Simulation summary

compound, symmetry, system, theory, remark, ¹⁷⁷Hf Fermi contact hyperfine interaction [MHz], axial part (A∥ − A_iso)/2 of the ¹⁷⁷Hf hyperfine tensor [MHz]
monoclinic hafnia, No. 14, "Hf-site W (W_Hf), charge -2, spin 1, about C1 symmetry, nucleus: Hf with 7 O at 2.01 to 2.27 Å, 3.19 Å from the atom with the most spin", r2SCAN on HSE06 geometries, hardly checked against measurements for such a metal; this charge is never the stable one; the isotropic part lacks core polarization, 10.6, 0.26